DFT results

With r²SCAN+rVV10, we obtain for Cu [Fm-3m] a DOS within ~0.2 eV of EF of 0.282 states/eV per atom and a mean Fermi velocity ⟨vF⟩ of 11.53 10⁵ m/s.